{"formula": "bixbyite In₂O₃", "sg": "Ia3̄, No. 206", "case": "In vacancy defect, charge +2, spin 3/2, on the In site with 6 O at a mean 2.19 Å, about C2 symmetry, nucleus: In with 6 O at 2.13 to 2.23 Å, 2.18 Å from the atom with the most spin, mean of 2 alike", "xc": "DFT-HSE06", "remark": "a lower, rearranged state exists; the state is in doubt; the ground state is unsure; the isotropic part lacks core polarization", "principal ¹¹⁵In hyperfine value (smallest in size) [MHz]": -29.1, "principal ¹¹⁵In hyperfine value (middle in size) [MHz]": -29.7, "principal ¹¹⁵In hyperfine value (largest in size) [MHz]": -31.4}